Calculated properties

Formula & System & Method & Remark & Transition-state energy referenced to the vapor-phase reactant [eV] \\
\hline
reaction Rh(cod)(Cp)* → Rh(cyclo[CH2CH2CHCHCH2CHCHCH])(Cp)* + H* on Rh(111) precovered with 7.6 O per nm² & 1.57 nm² cell, cod: 1,5-cyclooctadiene & r2SCAN+rVV10//rev-vdW-DF2 & the same calculation in rev-vdW-DF2 missed its lab check on clean surfaces' barriers; the layer rearranges into a higher form than its reference, and a lower one may exist; the search may have missed a lower arrangement of the layer; any barrier to entering the layer is left out; the slab's lower magnetic state isn't used & -0.75 \\
the reaction NH3* → NH2* + H* on Mo(110) precovered with 2.7 N(CH3)2 per nm² & 1.12 nm² cell & optB88-vdW//rev-vdW-DF2 & the same calculation in rev-vdW-DF2 missed its lab check on clean surfaces' barriers; any barrier to entering the layer is left out & -0.26 \\
detachment of a ligand from Ru(acac)3* to form Ru(acac)2* and acac* on the (0001) facet of ruthenium & acac: acetylacetonate & optB88-vdW//rev-vdW-DF2 & the same calculation in rev-vdW-DF2 missed its lab check; DFT didn't follow the whole path & -2.86 \\
the reaction Ir(EtCp)(chd)* → Ir(chd)* + (EtCp)* on Ir(111) precovered with 1.2 (EtCp) per nm² & 1.61 nm² cell, chd: 1,3-cyclohexadiene & optB88-vdW//rev-vdW-DF2 & the same calculation in rev-vdW-DF2 missed its lab check on clean surfaces' barriers; any barrier to entering the layer is left out; DFT didn't follow the whole path; the saddle is mainly another motion than the bond's breaking & -0.39 \\